DFT results

Within HSE06 on r2SCAN geometries, an O atom (bonded to 2 In, 1 Ga and 1 Zn at 1.89 to 2.23 Å) in amorphous InGaZnO4 of low density (4.75 g/cm³) (defect-free, quenched sample 8) (remark: such values missed their lab check; a learned potential made the glass) is found to have a quadrupole coupling C_Q of ¹⁷O of -1.70 MHz.